Task: estimate the PBEsol result for W₃GeSi₅ in Fmm2, no. 42.
Answer: volume 14 Å³/atom

Q: What does PBEsol give for HfW in Cmmm (remark: doubtful: it includes the strain energy of another functional's geometry)?
A: The energy of formation is 0.2 eV/atom.